First-principles data

Within r²SCAN, Al2InNP2 (I-4m2) (uniaxial [001] strain of -3%) is found to have an average transverse strain of 0.946 %.
Within PBEsol, InRb3P2 (Ibam) is found to have a transverse wave speed cT in a polycrystalline solid of 1.654 km s⁻¹ and a ΘD (elastic) of 169.7 K.
BiSnInAu3 (R3) was studied in r²SCAN, where its unit-cell edge length a equals 6.583 Å, its lattice constant c equals 11.20 Å, its D_calc equals 12.25 g cm⁻³ and its ⟨dNN⟩ equals 2.867 Å.
Zn4PdSr (F-43m) (cell parameters taken from SrPdAu4) was studied in MS0, where its theoretical band-gap energy equals 0.0 eV.